First-principles data

With r2SCAN on HSE06 geometries, we obtain for the (V<sub>Ga</sub> + Mn<sub>Ga</sub>) complex in wurtzite GaN in P6<sub>3</sub>mc (net charge +2, electron spin 5/2, roughly Cs local symmetry) (remark: a state with opposed spins is lower; the ground state is unsure) a combined contribution of all gallium atoms to the net spin magnetisation of 0.07 electrons, a combined contribution of all manganese atoms to the net spin magnetisation of 1.96 electrons and a combined contribution of all nitrogen atoms to the net spin magnetisation of 2.97 electrons.